Computed values

non-crystalline SiO₂ with 4.1 surface OH groups per square nanometer, reaction O-H* + RuO4 → O-RuO3(OH)* at a full inhibitor layer of CF3COOH (bound by CF3COOH + OH* → C2O2F3* + H2O; 3.4 per nm²), cell footprint 1.45 nm², gas pressure set to 10 Pa by transition-state theory on r²SCAN+rVV10 (remark: not checked against measurements; one patch of a glass that a learned potential made; the slab has a lower form; with estimated vibrations) => Arrhenius activation energy of the reaction from the adsorbed state at 250 °C 1.67 eV, base-10 logarithm of the Arrhenius A factor for reaction from the adsorbed precursor state in s⁻¹ at 250 °C 11.2, log k (base 10, k in s⁻¹) for the surface reaction from the adsorbed state at 250 °C -4.9, base-10 logarithm of the reverse rate coefficient in s⁻¹ at 250 °C 12.2, log10 of the forward rate per site in s⁻¹ at 250 °C, ignoring the reverse reaction -12.7